Relaxed structures from a DFT study of Fe on Si's site at the Si core of the basal 30° Shockley partial in SiC (P63mc)

They can include metastable forms and reference structures, such as a clean host or a free molecule. Learned potentials proposed many of the starting structures, and made any amorphous part.

The defect in the perfect supercell (C448FeSi447, charge +2, net moment 2 μB), relaxed in r2SCAN:
896
Lattice="18.6574 -20.1532 -1.5388 18.6574 20.1532 1.5388 0 0 12.3107" pbc="T T T"
Si 17.746 -17.635 0.036
C 17.771 -15.749 -0.004
Si 15.983 -15.113 0
Si 21.328 -15.113 0.006
C 15.994 -13.231 0
C 21.322 -13.231 -0.002
Si 14.212 -12.594 0
Si 19.547 -12.594 0
Si 24.88 -12.593 0
C 14.216 -10.703 0
C 19.546 -10.704 0
C 24.877 -10.702 0
Si 10.661 -10.077 0
Si 15.991 -10.076 0
Si 21.323 -10.076 0
Si 26.654 -10.077 0
C 10.661 -8.189 0
C 15.992 -8.19 0
C 21.323 -8.191 0
C 26.653 -8.189 0
Si 7.109 -7.56 0
Si 12.438 -7.558 0
Si 17.769 -7.557 0
Si 23.099 -7.558 0
Si 28.429 -7.559 0
C 7.107 -5.663 0
C 12.438 -5.664 0
C 17.769 -5.665 0
C 23.1 -5.664 0
C 28.43 -5.663 0
Si 5.335 -5.044 0
Si 10.663 -5.04 0
Si 15.992 -5.039 0
Si 21.322 -5.039 0
Si 26.651 -5.04 0
Si 31.98 -5.045 0
C 5.331 -3.151 0
C 10.661 -3.151 0
C 15.992 -3.152 0
C 21.323 -3.152 0
C 26.654 -3.151 0
C 31.985 -3.151 0
Si 3.564 -2.526 0
Si 8.888 -2.521 0
Si 14.216 -2.52 0
Si 19.546 -2.52 0
Si 24.875 -2.52 0
Si 30.202 -2.522 0
C 3.563 -0.626 0
C 8.885 -0.625 0
C 14.215 -0.626 0
C 19.546 -0.626 0
C 24.877 -0.626 0
C 30.21 -0.626 0
C 35.532 -0.625 0
Si 5.353 0.002 0
Si 10.666 -0.001 0
Si 15.993 -0.002 0
Si 21.322 -0.002 0
Si 26.651 -0.001 0
Si 31.977 0.004 0
C 18.658 -18.262 1.546
Si 20.441 -17.626 1.547
C 15.102 -15.738 1.54
C 20.435 -15.741 1.54
Si 18.661 -15.113 1.544
C 13.326 -13.227 1.539
C 18.656 -13.231 1.537
C 23.989 -13.227 1.539
Si 16.879 -12.593 1.54
Si 22.214 -12.594 1.539
C 11.55 -10.701 1.539
C 16.88 -10.703 1.539
C 22.211 -10.703 1.538
Si 13.326 -10.076 1.539
Si 18.657 -10.076 1.539
Si 23.989 -10.076 1.539
C 7.996 -8.189 1.539
C 13.327 -8.19 1.539
C 18.657 -8.191 1.539
C 23.988 -8.19 1.539
C 29.319 -8.189 1.539
Si 9.774 -7.559 1.539
Si 15.104 -7.557 1.539
Si 20.434 -7.557 1.539
Si 25.765 -7.558 1.539
C 9.772 -5.663 1.539
C 15.103 -5.664 1.539
C 20.434 -5.664 1.539
C 25.765 -5.664 1.539
C 31.096 -5.663 1.539
Si 7.998 -5.042 1.539
Si 13.327 -5.04 1.539
Si 18.657 -5.039 1.539
Si 23.987 -5.04 1.539
Si 29.316 -5.042 1.539
C 7.996 -3.151 1.539
C 13.326 -3.151 1.539
C 18.657 -3.152 1.539
C 23.988 -3.151 1.539
C 29.319 -3.151 1.539
Si 6.224 -2.522 1.54
Si 11.552 -2.52 1.539
Si 16.881 -2.52 1.539
Si 22.21 -2.52 1.539
Si 27.539 -2.521 1.539
Si 32.866 -2.526 1.538
C 0.892 -0.625 1.545
C 6.221 -0.625 1.54
C 11.549 -0.625 1.539
C 16.88 -0.626 1.539
C 22.211 -0.626 1.539
C 27.543 -0.626 1.539
C 32.878 -0.627 1.534
Si 2.704 0.02 1.528
Si 8.005 0 1.54
Si 13.329 -0.002 1.539
Si 18.658 -0.002 1.539
Si 23.987 -0.002 1.539
Si 29.315 0 1.539
C 2.672 1.891 1.543
C 7.997 1.888 1.539
C 13.327 1.887 1.539
C 18.657 1.887 1.539
C 23.988 1.887 1.539
C 29.318 1.887 1.539
C 34.643 1.891 1.542
Si 4.462 2.529 1.541
Si 9.778 2.52 1.539
Si 15.105 2.518 1.539
Si 20.434 2.518 1.539
Si 25.762 2.519 1.539
Si 31.087 2.523 1.54
C 4.444 4.415 1.539
C 9.774 4.413 1.539
C 15.104 4.413 1.539
C 20.434 4.413 1.539
C 25.765 4.413 1.539
C 31.094 4.414 1.539
Si 8.001 5.04 1.539
Si 13.328 5.036 1.539
Si 18.657 5.035 1.539
Si 23.986 5.036 1.539
Si 29.313 5.039 1.539
C 7.997 6.926 1.539
C 13.327 6.926 1.539
C 18.657 6.926 1.539
C 23.988 6.926 1.539
C 29.318 6.926 1.539
Si 11.551 7.556 1.539
Si 16.881 7.554 1.539
Si 22.211 7.554 1.539
Si 27.539 7.557 1.539
C 11.55 9.452 1.539
C 16.88 9.451 1.539
C 22.211 9.451 1.539
C 27.541 9.452 1.539
Si 13.326 10.072 1.539
Si 18.657 10.069 1.539
Si 23.988 10.073 1.539
C 13.326 11.964 1.539
C 18.657 11.963 1.539
C 23.988 11.965 1.539
Si 15.102 12.589 1.539
Si 20.436 12.584 1.539
C 15.104 14.49 1.539
C 20.436 14.486 1.539
Si 18.658 15.082 1.539
C 18.657 16.988 1.539
Si 16.881 17.595 1.539
Fe 18.657 20.139 1.539
Si 34.638 0.02 1.576
Si 17.761 -17.623 3.089
C 17.768 -15.738 3.079
Si 15.988 -15.108 3.079
Si 21.328 -15.111 3.081
C 15.991 -13.226 3.078
C 21.323 -13.228 3.077
Si 14.212 -12.592 3.078
Si 19.547 -12.593 3.078
Si 24.879 -12.594 3.078
C 14.215 -10.701 3.078
C 19.545 -10.703 3.077
C 24.877 -10.702 3.078
Si 10.66 -10.077 3.078
Si 15.991 -10.075 3.078
Si 21.323 -10.076 3.078
Si 26.654 -10.077 3.078
C 10.661 -8.189 3.078
C 15.992 -8.19 3.078
C 21.323 -8.19 3.077
C 26.653 -8.189 3.078
Si 7.109 -7.56 3.078
Si 12.438 -7.558 3.078
Si 17.769 -7.557 3.078
Si 23.099 -7.558 3.078
Si 28.429 -7.559 3.078
C 7.107 -5.663 3.078
C 12.438 -5.664 3.078
C 17.769 -5.664 3.078
C 23.1 -5.664 3.078
C 28.43 -5.663 3.078
Si 5.333 -5.043 3.079
Si 10.663 -5.04 3.078
Si 15.992 -5.039 3.078
Si 21.322 -5.039 3.078
Si 26.651 -5.04 3.078
Si 31.98 -5.043 3.078
C 5.329 -3.15 3.077
C 10.661 -3.151 3.078
C 15.992 -3.152 3.078
C 21.323 -3.152 3.078
C 26.654 -3.151 3.078
C 31.985 -3.15 3.077
Si 3.557 -2.526 3.081
Si 8.887 -2.521 3.078
Si 14.216 -2.52 3.078
Si 19.546 -2.52 3.078
Si 24.875 -2.52 3.078
Si 30.203 -2.522 3.077
C 3.545 -0.627 3.076
C 8.884 -0.625 3.078
C 14.215 -0.626 3.078
C 19.546 -0.626 3.078
C 24.877 -0.626 3.078
C 30.21 -0.626 3.075
C 35.533 -0.626 3.085
Si 5.341 0.003 3.075
Si 10.665 -0.001 3.078
Si 15.993 -0.002 3.078
Si 21.322 -0.002 3.078
Si 26.651 -0.001 3.078
Si 31.978 0.003 3.084
Si 37.286 0.02 3.104
C 5.332 1.888 3.079
C 10.662 1.887 3.078
C 15.992 1.887 3.078
C 21.323 1.887 3.078
C 26.653 1.887 3.078
C 31.982 1.888 3.078
Si 7.116 2.522 3.079
Si 12.441 2.519 3.078
Si 17.769 2.517 3.078
Si 23.098 2.518 3.078
Si 28.425 2.52 3.078
Si 33.746 2.529 3.089
C 7.108 4.414 3.078
C 12.438 4.413 3.078
C 17.769 4.413 3.078
C 23.099 4.413 3.078
C 28.43 4.413 3.078
Si 5.337 5.042 3.08
Si 10.664 5.038 3.078
Si 15.993 5.035 3.078
Si 21.322 5.035 3.078
Si 26.65 5.038 3.078
Si 31.977 5.043 3.079
C 10.662 6.926 3.078
C 15.992 6.926 3.078
C 21.323 6.926 3.078
C 26.653 6.926 3.078
Si 8.887 7.558 3.078
Si 14.216 7.555 3.078
Si 19.546 7.554 3.078
Si 24.875 7.556 3.078
Si 30.204 7.559 3.078
C 8.885 9.452 3.078
C 14.215 9.451 3.078
C 19.546 9.451 3.078
C 24.876 9.452 3.078
Si 10.662 10.075 3.078
Si 15.991 10.07 3.078
Si 21.323 10.07 3.078
Si 26.653 10.075 3.078
C 15.991 11.963 3.078
C 21.323 11.963 3.078
Si 12.437 12.592 3.078
Si 17.768 12.584 3.079
Si 23.101 12.59 3.078
C 17.768 14.486 3.079
C 23.099 14.491 3.078
Si 15.99 15.101 3.078
Si 21.325 15.101 3.078
C 15.994 17.006 3.079
C 21.323 17.006 3.076
Si 19.546 17.594 3.076
C 18.657 -18.265 4.617
Si 20.437 -17.628 4.617
C 15.102 -15.738 4.617
C 20.434 -15.74 4.617
Si 18.659 -15.108 4.617
C 13.326 -13.227 4.617
C 18.657 -13.227 4.617
C 23.988 -13.227 4.616
Si 16.879 -12.591 4.617
Si 22.214 -12.593 4.616
C 11.549 -10.701 4.617
C 16.88 -10.702 4.617
C 22.211 -10.702 4.617
Si 13.325 -10.076 4.617
Si 18.657 -10.076 4.617
Si 23.989 -10.076 4.617
C 7.996 -8.189 4.617
C 13.326 -8.189 4.617
C 18.658 -8.19 4.617
C 23.988 -8.189 4.617
C 29.319 -8.189 4.617
Si 9.773 -7.558 4.617
Si 15.103 -7.557 4.617
Si 20.434 -7.557 4.617
Si 25.765 -7.558 4.617
C 9.772 -5.663 4.617
C 15.103 -5.664 4.617
C 20.434 -5.664 4.617
C 25.765 -5.663 4.617
C 31.096 -5.663 4.617
Si 7.998 -5.041 4.617
Si 13.327 -5.04 4.617
Si 18.657 -5.039 4.617
Si 23.987 -5.04 4.617
Si 29.316 -5.041 4.617
C 7.994 -3.151 4.616
C 13.326 -3.151 4.617
C 18.657 -3.152 4.617
C 23.988 -3.151 4.617
C 29.32 -3.151 4.616
Si 6.222 -2.522 4.617
Si 11.551 -2.52 4.617
Si 16.881 -2.52 4.617
Si 22.21 -2.52 4.616
Si 27.539 -2.521 4.616
Si 32.867 -2.522 4.618
C 0.89 -0.627 4.613
C 6.213 -0.626 4.616
C 11.549 -0.625 4.617
C 16.88 -0.626 4.617
C 22.212 -0.626 4.617
C 27.543 -0.626 4.616
C 32.871 -0.625 4.618
Si 2.668 0.004 4.619
Si 8 0 4.616
Si 13.328 -0.002 4.617
Si 18.658 -0.002 4.617
Si 23.987 -0.002 4.617
Si 29.315 0 4.617
Si 34.636 0.003 4.628
C 2.666 1.888 4.617
C 7.996 1.887 4.617
C 13.327 1.887 4.617
C 18.657 1.887 4.617
C 23.988 1.887 4.617
C 29.318 1.887 4.617
C 34.648 1.889 4.618
Si 4.449 2.523 4.618
Si 9.777 2.519 4.617
Si 15.105 2.518 4.617
Si 20.434 2.518 4.617
Si 25.762 2.519 4.617
Si 31.087 2.522 4.619
C 4.443 4.414 4.617
C 9.773 4.413 4.617
C 15.104 4.413 4.617
C 20.434 4.413 4.617
C 25.765 4.413 4.617
C 31.095 4.414 4.617
Si 8 5.039 4.617
Si 13.328 5.036 4.617
Si 18.657 5.035 4.617
Si 23.986 5.036 4.617
Si 29.314 5.039 4.617
C 7.996 6.926 4.617
C 13.327 6.926 4.617
C 18.657 6.926 4.617
C 23.988 6.926 4.617
C 29.318 6.926 4.617
Si 11.551 7.556 4.617
Si 16.881 7.554 4.617
Si 22.211 7.555 4.617
Si 27.54 7.557 4.617
C 11.55 9.452 4.617
C 16.881 9.451 4.617
C 22.211 9.451 4.617
C 27.541 9.452 4.617
Si 13.326 10.073 4.617
Si 18.657 10.07 4.617
Si 23.988 10.073 4.617
C 13.327 11.965 4.617
C 18.658 11.963 4.617
C 23.988 11.964 4.617
Si 15.102 12.59 4.617
Si 20.435 12.588 4.617
C 15.104 14.492 4.617
C 20.434 14.49 4.617
Si 18.658 15.101 4.617
C 18.656 17.007 4.616
Si 16.876 17.628 4.623
Si 17.761 -17.623 6.145
C 17.768 -15.738 6.155
Si 15.988 -15.108 6.154
Si 21.328 -15.111 6.152
C 15.991 -13.226 6.155
C 21.323 -13.228 6.156
Si 14.212 -12.592 6.155
Si 19.547 -12.593 6.155
Si 24.879 -12.594 6.155
C 14.215 -10.701 6.155
C 19.545 -10.703 6.156
C 24.877 -10.701 6.155
Si 10.66 -10.077 6.155
Si 15.991 -10.075 6.155
Si 21.323 -10.076 6.156
Si 26.654 -10.077 6.155
C 10.661 -8.189 6.156
C 15.992 -8.19 6.156
C 21.323 -8.19 6.156
C 26.654 -8.189 6.155
Si 7.109 -7.56 6.155
Si 12.438 -7.558 6.156
Si 17.769 -7.557 6.156
Si 23.1 -7.558 6.155
Si 28.43 -7.559 6.155
C 7.107 -5.663 6.155
C 12.438 -5.664 6.156
C 17.769 -5.664 6.155
C 23.1 -5.664 6.155
C 28.431 -5.663 6.155
Si 5.333 -5.043 6.155
Si 10.662 -5.04 6.155
Si 15.992 -5.039 6.155
Si 21.322 -5.039 6.155
Si 26.652 -5.04 6.155
Si 31.981 -5.043 6.156
C 5.329 -3.151 6.155
C 10.66 -3.151 6.155
C 15.992 -3.152 6.155
C 21.323 -3.152 6.155
C 26.654 -3.151 6.155
C 31.984 -3.151 6.156
Si 3.558 -2.524 6.155
Si 8.886 -2.521 6.155
Si 14.216 -2.52 6.155
Si 19.546 -2.52 6.155
Si 24.875 -2.52 6.155
Si 30.203 -2.521 6.156
C 3.55 -0.626 6.155
C 8.88 -0.626 6.155
C 14.215 -0.626 6.155
C 19.546 -0.626 6.155
C 24.878 -0.626 6.155
C 30.206 -0.625 6.156
C 35.536 -0.625 6.156
Si 5.333 0.001 6.155
Si 10.663 -0.001 6.155
Si 15.993 -0.002 6.155
Si 21.322 -0.002 6.155
Si 26.652 -0.001 6.155
Si 31.974 0.001 6.155
Si 37.303 0.006 6.155
C 5.33 1.887 6.155
C 10.661 1.887 6.155
C 15.992 1.887 6.155
C 21.323 1.887 6.155
C 26.653 1.887 6.155
C 31.982 1.888 6.155
Si 7.113 2.521 6.155
Si 12.441 2.518 6.155
Si 17.769 2.517 6.155
Si 23.098 2.518 6.155
Si 28.425 2.52 6.156
Si 33.751 2.526 6.155
C 7.108 4.413 6.155
C 12.438 4.413 6.155
C 17.769 4.413 6.155
C 23.099 4.413 6.155
C 28.43 4.413 6.156
Si 5.336 5.041 6.155
Si 10.664 5.038 6.155
Si 15.992 5.036 6.155
Si 21.322 5.035 6.155
Si 26.65 5.038 6.155
Si 31.979 5.042 6.155
C 10.662 6.926 6.155
C 15.992 6.926 6.156
C 21.323 6.926 6.155
C 26.653 6.926 6.155
Si 8.887 7.558 6.155
Si 14.216 7.555 6.155
Si 19.546 7.554 6.156
Si 24.875 7.556 6.155
Si 30.204 7.559 6.156
C 8.885 9.452 6.155
C 14.215 9.452 6.155
C 19.546 9.452 6.156
C 24.876 9.452 6.155
Si 10.662 10.075 6.156
Si 15.992 10.072 6.155
Si 21.323 10.071 6.156
Si 26.653 10.075 6.155
C 15.992 11.966 6.155
C 21.323 11.964 6.156
Si 12.437 12.593 6.156
Si 17.769 12.59 6.156
Si 23.101 12.591 6.156
C 17.769 14.492 6.156
C 23.099 14.49 6.155
Si 15.99 15.108 6.157
Si 21.326 15.107 6.157
C 15.992 17.002 6.156
C 21.322 17.002 6.155
Si 19.55 17.626 6.158
C 18.658 -18.262 7.687
Si 20.441 -17.626 7.686
C 15.102 -15.738 7.693
C 20.435 -15.741 7.693
Si 18.661 -15.113 7.689
C 13.326 -13.227 7.694
C 18.656 -13.231 7.696
C 23.989 -13.227 7.694
Si 16.879 -12.593 7.694
Si 22.214 -12.594 7.694
C 11.549 -10.701 7.694
C 16.88 -10.703 7.695
C 22.211 -10.703 7.695
Si 13.326 -10.076 7.694
Si 18.657 -10.076 7.694
Si 23.989 -10.076 7.694
C 7.996 -8.189 7.694
C 13.327 -8.19 7.694
C 18.657 -8.191 7.694
C 23.988 -8.19 7.694
C 29.319 -8.189 7.694
Si 9.773 -7.558 7.694
Si 15.103 -7.557 7.694
Si 20.434 -7.557 7.694
Si 25.765 -7.558 7.694
C 9.772 -5.663 7.694
C 15.103 -5.664 7.694
C 20.434 -5.664 7.694
C 25.765 -5.664 7.694
C 31.096 -5.663 7.695
Si 7.998 -5.041 7.694
Si 13.327 -5.04 7.694
Si 18.657 -5.039 7.694
Si 23.987 -5.04 7.694
Si 29.316 -5.041 7.694
C 7.995 -3.151 7.695
C 13.326 -3.151 7.694
C 18.657 -3.152 7.694
C 23.988 -3.151 7.694
C 29.32 -3.151 7.695
Si 6.222 -2.522 7.694
Si 11.551 -2.52 7.694
Si 16.881 -2.52 7.694
Si 22.21 -2.52 7.694
Si 27.539 -2.521 7.695
Si 32.867 -2.522 7.694
C 0.89 -0.627 7.698
C 6.213 -0.626 7.695
C 11.549 -0.625 7.694
C 16.881 -0.626 7.694
C 22.212 -0.626 7.694
C 27.543 -0.626 7.695
C 32.871 -0.625 7.693
Si 2.668 0.004 7.692
Si 8 0 7.695
Si 13.328 -0.002 7.694
Si 18.658 -0.002 7.694
Si 23.987 -0.002 7.694
Si 29.315 0 7.694
Si 34.636 0.003 7.683
C 2.666 1.888 7.694
C 7.996 1.887 7.694
C 13.327 1.887 7.694
C 18.657 1.887 7.694
C 23.988 1.887 7.694
C 29.318 1.887 7.695
C 34.648 1.889 7.693
Si 4.449 2.523 7.692
Si 9.777 2.519 7.694
Si 15.105 2.518 7.694
Si 20.434 2.518 7.694
Si 25.762 2.519 7.694
Si 31.087 2.522 7.693
C 4.443 4.414 7.694
C 9.773 4.413 7.694
C 15.104 4.413 7.694
C 20.434 4.413 7.694
C 25.765 4.413 7.694
C 31.095 4.414 7.694
Si 8 5.039 7.694
Si 13.328 5.036 7.694
Si 18.657 5.035 7.694
Si 23.986 5.036 7.694
Si 29.314 5.04 7.694
C 7.996 6.926 7.694
C 13.327 6.926 7.694
C 18.657 6.926 7.694
C 23.988 6.926 7.694
C 29.318 6.926 7.694
Si 11.551 7.557 7.694
Si 16.881 7.554 7.694
Si 22.211 7.555 7.694
Si 27.54 7.557 7.694
C 11.55 9.452 7.694
C 16.881 9.452 7.694
C 22.211 9.452 7.694
C 27.541 9.452 7.694
Si 13.326 10.073 7.694
Si 18.657 10.071 7.694
Si 23.988 10.073 7.694
C 13.327 11.965 7.694
C 18.657 11.965 7.694
C 23.988 11.964 7.694
Si 15.102 12.591 7.694
Si 20.435 12.59 7.694
C 15.104 14.49 7.694
C 20.434 14.49 7.694
Si 18.659 15.108 7.694
C 18.657 17.004 7.694
Si 16.879 17.63 7.694
Si 17.746 -17.635 9.197
C 17.771 -15.749 9.237
Si 15.983 -15.113 9.234
Si 21.328 -15.113 9.227
C 15.994 -13.231 9.233
C 21.322 -13.231 9.235
Si 14.212 -12.594 9.233
Si 19.547 -12.594 9.233
Si 24.88 -12.593 9.233
C 14.216 -10.703 9.233
C 19.546 -10.704 9.233
C 24.877 -10.702 9.233
Si 10.661 -10.077 9.233
Si 15.991 -10.076 9.233
Si 21.323 -10.076 9.233
Si 26.655 -10.077 9.233
C 10.661 -8.189 9.233
C 15.992 -8.19 9.233
C 21.323 -8.191 9.233
C 26.653 -8.189 9.233
Si 7.109 -7.56 9.233
Si 12.438 -7.558 9.233
Si 17.769 -7.557 9.233
Si 23.099 -7.558 9.233
Si 28.429 -7.559 9.233
C 7.107 -5.663 9.233
C 12.438 -5.664 9.233
C 17.769 -5.665 9.233
C 23.1 -5.664 9.233
C 28.43 -5.663 9.233
Si 5.333 -5.043 9.232
Si 10.662 -5.04 9.233
Si 15.992 -5.039 9.233
Si 21.322 -5.039 9.233
Si 26.651 -5.04 9.233
Si 31.98 -5.043 9.233
C 5.329 -3.15 9.234
C 10.661 -3.151 9.233
C 15.992 -3.152 9.233
C 21.323 -3.152 9.233
C 26.654 -3.151 9.233
C 31.985 -3.15 9.234
Si 3.557 -2.526 9.229
Si 8.887 -2.521 9.233
Si 14.216 -2.52 9.233
Si 19.546 -2.52 9.233
Si 24.875 -2.52 9.233
Si 30.203 -2.522 9.234
C 3.545 -0.627 9.235
C 8.884 -0.625 9.232
C 14.215 -0.626 9.233
C 19.546 -0.626 9.233
C 24.877 -0.626 9.233
C 30.21 -0.626 9.236
C 35.533 -0.626 9.226
Si 5.341 0.003 9.236
Si 10.665 -0.001 9.233
Si 15.993 -0.002 9.233
Si 21.322 -0.002 9.233
Si 26.651 -0.001 9.233
Si 31.978 0.003 9.227
Si 37.286 0.02 9.207
C 5.332 1.888 9.232
C 10.662 1.887 9.233
C 15.992 1.887 9.233
C 21.323 1.887 9.233
C 26.653 1.887 9.233
C 31.982 1.888 9.233
Si 7.116 2.522 9.232
Si 12.441 2.519 9.233
Si 17.769 2.517 9.233
Si 23.098 2.518 9.233
Si 28.425 2.52 9.233
Si 33.746 2.529 9.222
C 7.108 4.414 9.233
C 12.438 4.413 9.233
C 17.769 4.413 9.233
C 23.099 4.413 9.233
C 28.43 4.413 9.233
Si 5.337 5.042 9.231
Si 10.664 5.038 9.233
Si 15.992 5.036 9.233
Si 21.322 5.035 9.233
Si 26.65 5.038 9.233
Si 31.977 5.043 9.233
C 10.662 6.926 9.233
C 15.992 6.926 9.233
C 21.323 6.926 9.233
C 26.653 6.926 9.233
Si 8.887 7.558 9.233
Si 14.216 7.555 9.233
Si 19.546 7.554 9.233
Si 24.875 7.556 9.233
Si 30.204 7.559 9.233
C 8.885 9.452 9.233
C 14.215 9.452 9.233
C 19.546 9.452 9.233
C 24.876 9.452 9.233
Si 10.662 10.075 9.233
Si 15.992 10.072 9.233
Si 21.323 10.071 9.233
Si 26.653 10.075 9.233
C 15.992 11.966 9.233
C 21.323 11.964 9.233
Si 12.437 12.593 9.233
Si 17.768 12.589 9.233
Si 23.101 12.591 9.233
C 17.769 14.492 9.233
C 23.099 14.49 9.233
Si 15.99 15.108 9.232
Si 21.326 15.107 9.232
C 15.992 17.002 9.233
C 21.322 17.002 9.233
Si 19.55 17.626 9.231
Si 34.638 0.02 10.735
C 18.657 -18.28 10.772
Si 20.478 -17.635 10.772
C 15.101 -15.741 10.772
C 20.43 -15.749 10.772
Si 18.658 -15.112 10.772
C 13.326 -13.228 10.772
C 18.657 -13.233 10.772
C 23.989 -13.227 10.772
Si 16.879 -12.594 10.772
Si 22.214 -12.594 10.772
C 11.55 -10.702 10.772
C 16.881 -10.704 10.772
C 22.211 -10.703 10.772
Si 13.326 -10.077 10.772
Si 18.657 -10.076 10.772
Si 23.989 -10.076 10.772
C 7.996 -8.189 10.772
C 13.327 -8.19 10.772
C 18.657 -8.191 10.772
C 23.988 -8.19 10.772
C 29.319 -8.189 10.772
Si 9.774 -7.559 10.772
Si 15.104 -7.557 10.772
Si 20.434 -7.557 10.772
Si 25.765 -7.558 10.772
C 9.772 -5.663 10.772
C 15.103 -5.664 10.772
C 20.434 -5.665 10.772
C 25.765 -5.664 10.772
C 31.096 -5.663 10.772
Si 7.998 -5.042 10.772
Si 13.327 -5.04 10.772
Si 18.657 -5.039 10.772
Si 23.987 -5.04 10.772
Si 29.316 -5.042 10.772
C 7.996 -3.151 10.772
C 13.326 -3.151 10.772
C 18.657 -3.152 10.772
C 23.988 -3.151 10.772
C 29.319 -3.151 10.772
Si 6.225 -2.522 10.771
Si 11.552 -2.52 10.772
Si 16.881 -2.52 10.772
Si 22.21 -2.52 10.772
Si 27.539 -2.521 10.772
Si 32.866 -2.526 10.773
C 0.892 -0.625 10.766
C 6.221 -0.625 10.771
C 11.549 -0.625 10.772
C 16.88 -0.626 10.772
C 22.211 -0.626 10.772
C 27.543 -0.626 10.772
C 32.878 -0.627 10.778
Si 2.704 0.02 10.783
Si 8.005 0 10.771
Si 13.329 -0.002 10.772
Si 18.658 -0.002 10.772
Si 23.987 -0.002 10.772
Si 29.315 0 10.773
C 2.672 1.891 10.768
C 7.997 1.888 10.772
C 13.327 1.887 10.772
C 18.657 1.887 10.772
C 23.988 1.887 10.772
C 29.318 1.887 10.772
C 34.643 1.891 10.769
Si 4.462 2.529 10.769
Si 9.778 2.52 10.772
Si 15.105 2.518 10.772
Si 20.434 2.518 10.772
Si 25.762 2.519 10.772
Si 31.087 2.523 10.771
C 4.444 4.415 10.772
C 9.774 4.413 10.772
C 15.104 4.413 10.772
C 20.434 4.413 10.772
C 25.765 4.413 10.772
C 31.094 4.414 10.772
Si 8.001 5.04 10.771
Si 13.328 5.036 10.772
Si 18.657 5.035 10.772
Si 23.986 5.036 10.772
Si 29.313 5.039 10.772
C 7.997 6.926 10.772
C 13.327 6.926 10.772
C 18.657 6.926 10.772
C 23.988 6.926 10.772
C 29.318 6.926 10.772
Si 11.551 7.557 10.772
Si 16.881 7.554 10.772
Si 22.211 7.555 10.772
Si 27.539 7.557 10.772
C 11.55 9.452 10.772
C 16.88 9.452 10.772
C 22.211 9.451 10.772
C 27.541 9.452 10.772
Si 13.326 10.073 10.772
Si 18.657 10.07 10.771
Si 23.988 10.073 10.772
C 13.327 11.965 10.772
C 18.658 11.963 10.771
C 23.988 11.964 10.772
Si 15.102 12.59 10.772
Si 20.435 12.588 10.771
C 15.104 14.492 10.772
C 20.434 14.49 10.772
Si 18.658 15.101 10.771
C 18.656 17.007 10.772
Si 16.876 17.628 10.766
C 5.334 1.889 12.311
C 10.662 1.887 12.311
C 15.992 1.887 12.311
C 21.323 1.887 12.311
C 26.653 1.887 12.311
C 31.983 1.888 12.311
Si 7.118 2.523 12.311
Si 12.441 2.519 12.311
Si 17.769 2.517 12.311
Si 23.098 2.518 12.311
Si 28.425 2.52 12.311
Si 33.747 2.527 12.311
C 7.109 4.414 12.311
C 12.439 4.413 12.311
C 17.769 4.413 12.311
C 23.099 4.413 12.311
C 28.43 4.413 12.311
Si 5.337 5.044 12.311
Si 10.664 5.038 12.311
Si 15.993 5.035 12.311
Si 21.322 5.035 12.311
Si 26.65 5.038 12.311
Si 31.976 5.041 12.311
C 10.662 6.926 12.311
C 15.992 6.926 12.311
C 21.323 6.926 12.311
C 26.653 6.926 12.311
Si 8.887 7.558 12.311
Si 14.216 7.555 12.311
Si 19.546 7.554 12.311
Si 24.875 7.556 12.311
Si 30.204 7.559 12.311
C 8.885 9.452 12.311
C 14.215 9.451 12.311
C 19.546 9.451 12.311
C 24.876 9.452 12.311
Si 10.662 10.075 12.311
Si 15.991 10.07 12.311
Si 21.323 10.07 12.31
Si 26.653 10.075 12.311
C 15.991 11.963 12.311
C 21.323 11.963 12.31
Si 12.437 12.592 12.311
Si 17.768 12.584 12.309
Si 23.101 12.59 12.31
C 17.768 14.486 12.309
C 23.099 14.491 12.311
Si 15.99 15.101 12.311
Si 21.325 15.101 12.31
C 15.994 17.006 12.31
C 21.323 17.006 12.313
Si 19.546 17.594 12.313
